At the r2SCAN with half a core hole level, an O atom (of a hydroxyl; neighbours Zn at 2.21 Å (which has 4 O), In at 2.26 Å (6 O), In at 2.43 Å (6 O); H at 0.973 Å; 0.97 Å from the defect) at interstitial H (charge +1; as a hydroxyl; nearest metals Zn at 2.6 Å, In at 2.6 Å, In at 2.7 Å, Ga at 3.3 Å and Ga at 3.6 Å) in a-InGaZnO4 at a low density of 4.75 g/cm³ (broadened by 1 eV, energy scale aligned to the experimental peak of ZnO) (remark: not checked against measurements; a learned potential made the glass; includes a lasting rearrangement of the glass) shows a peak absorption cross section at the oxygen K edge (1st peak out of 2) of 1.32 Mb and a cross section at the 2nd of 2 maxima in the O K-edge NEXAFS of 0.49 Mb.